Q: What does transition-state theory on optB88-vdW//r2SCAN+rVV10 give for bis(2,4-dimethylpentadienyl)ruthenium adsorbed on Cu2O(100) with a bridging OH density of 5.6 nm⁻², as a model of the native oxide on Cu (1.43 nm² periodic slab, gas held at 10 Pa) (remark: not checked against measurements)?
A: The log10 of the equilibrium fractional coverage by the intact molecule, ignoring reactions (250 °C) is -5.0.